Computed values

Task: estimate the r2SCAN meta-GGA result for half-Heusler ScNiSb in F-43m (at 2.5 GPa).
Answer: calculated minimum direct band gap 1.470 eV

Q: What does PBEsol0 give for YScGaN₃ in #156?
A: The calculated minimum direct band gap is 3.627 eV.